PBEsol gives Zn replacing Al (ZnAl) (site 3 of 3) in ZrAl3 (#12) (1/24 substitution) a substitution energy E_sub of 0.20 eV.
LDA predicts that ordered Si0.5Ge2.5N4 (#6) has a computed largest energy gap near the Fermi level of 2.571 eV and a computed ε(lowest unoccupied) − ε(highest occupied) of 2.571 eV.